ordered Ge<sub>0.25</sub>Sn<sub>0.75</sub>O<sub>2</sub> (space group C2/m), in the unit cell of HfSn<sub>3</sub>O<sub>8</sub>
functional: HSEsol
calculated smallest direct gap: 1.857 eV

GaIn<sub>3</sub>Sc<sub>3</sub>N<sub>7</sub> (space group R3m), under biaxial strain of -0.5% in the (0001) plane
functional: DFT-HSE06
calculated smallest direct gap: 2.018 eV